| Compound | Space group | Functional | Result |
|---|---|---|---|
| Zn2InSb2 | I4/mmm, tetragonal | MACE-MPA-0 (machine-learned potential) | formation energy 0.02 eV/atom |
| CuCo5 | Cmmm, orthorhombic | MEAM (force field) | volume 11.3 Å³/atom |